formula  system  method  remark  work function of the adsorbate-covered surface [eV]
Cu(111) (clean surface)  adsorbed product of the step O2 → O* + O* (O2 dissociates at its O-O bond), adsorbed at a surface density of 1.14 × 10¹⁴ per cm²  r2SCAN on r2SCAN+rVV10 geometries  the product may have lower forms  5.21
Ta(110) (clean surface)  intact adsorbed SiMe3(NHSiMe3), adsorbed at a surface density of 0.81 × 10¹⁴ per cm²  r2SCAN on r2SCAN+rVV10 geometries  -  3.33
bare TiN(100)  adsorbed product of the step TiCl3* → TiCl2* + Cl* (earlier: TiCl4 dissociates at its bond to Cl), coverage 0.86 per nm²  r2SCAN on r2SCAN+rVV10 geometries  the product may have lower forms  4.59
O(2×2)/Ru(0001) surface with hcp-site O at 1/4 ML coverage  intact adsorbed SiI4, adsorbed at a surface density of 0.99 × 10¹⁴ per cm²  r2SCAN on r2SCAN+rVV10 geometries  at best metastable, as a reacted form is lower  4.86
Al(111) (clean surface)  adsorbed product of the step RuCp2 → Ru(C5H5)* + C5H5*, adsorbed at a surface density of 0.91 × 10¹⁴ per cm²  r2SCAN on r2SCAN+rVV10 geometries  the product may have lower forms  3.73
Ir(111) (clean surface)  reacted SiH2(NHtBu)2 (split into C8H20N2Si (on Ir) and 2 × H (on Ir)), adsorbed at a surface density of 0.63 × 10¹⁴ per cm²  r2SCAN on r2SCAN+rVV10 geometries  other products may be lower  4.39
Co(0001) (clean surface)  adsorbed product of the step OMe* → H2C=O* + H* (earlier: OMe is adsorbed alone), adsorbed at a surface density of 1.19 × 10¹⁴ per cm²  r2SCAN on r2SCAN+rVV10 geometries  the product may have lower forms  4.55
bare θ-TaN(0001), ending in Ta  reacted Mo(CO)6 (split into C5MoO5 (on Ta) and CO (on Ta)), adsorbed at a surface density of 1.12 × 10¹⁴ per cm²  r2SCAN on r2SCAN+rVV10 geometries  the surface is metastable, as it has a lower form; other products may be lower  4.96
pristine NiSi(010) in the Pnma setting with b as the smallest lattice parameter  intact adsorbed W(NtBu)2(NMe2)2, adsorbed at a surface density of 0.44 × 10¹⁴ per cm²  r2SCAN on r2SCAN+rVV10 geometries  the thin slab distorts; the surface is metastable, as it has a lower form; partly dissociated, with a bond stretched by over 18%  3.59
Mo(110) (clean surface)  intact adsorbed Hf(NEt2)4, adsorbed at a surface density of 0.65 × 10¹⁴ per cm²  r2SCAN on r2SCAN+rVV10 geometries  -  3.03
bare, unpassivated (001) surface of the C54 polymorph of TiSi2  intact adsorbed CF2, adsorbed at a surface density of 0.64 × 10¹⁴ per cm²  r2SCAN on r2SCAN+rVV10 geometries  the thin slab distorts; the surface is metastable, as it has a lower form; at best metastable, as a reacted form is lower  3.89
bare Pd(111)  reacted SiHCl3 (split into Cl3Si (on Pd) and H (on Pd)), coverage 0.95 per nm²  r2SCAN on r2SCAN+rVV10 geometries  other products may be lower  5.64